{"formula": "WTiAs2", "sg": "Pmc2_1, #26", "xc": "PBEsol", "formation energy from the elements [eV/atom]": -0.51}
{"formula": "scheelite-type WBaO4", "xc": "PET-OMAD-S (machine-learned potential)", "atomic volume [A^3/atom]": 16.5}
{"formula": "LiMoPO", "sg": "Pmma", "case": "-1.2% biaxial strain in the (100) plane", "xc": "vdW-DF2", "DOS within ~0.2 eV of E_F [states/eV per atom]": 0.650}
{"formula": "VGaTi3Se8", "sg": "R3m, #160", "xc": "r2SCAN", "DOS within ~0.4 eV of E_F [states/eV per atom]": 0.256, "near-E_F spin polarization [%]": -44.14, "largest local spin magnetic moment μ_spin [Bohr magnetons]": 1.873}